r²SCAN+rVV10 gives NiAs2S4 [#11] a magnetic moment of 0.00 μB/atom. r2SCAN gives MnCoAl2 [P4/mmm] a magnetic moment of 0.64 μB/atom.